## Ba3MgO9Re2 (space group No. 164)
DFT-HSE06 results
computed band gap: 1.19 eV

## C16H12N2OS (space group No. 2)
DFT-HSE06 results
computed band gap: 3.62 eV

## Al5CuPtSr (space group No. 44)
DFT-r2SCAN results
computed band gap: 0.00 eV

## GaGeKSe3 (space group No. 63)
DFT-HSE06 results
computed band gap: 0.98 eV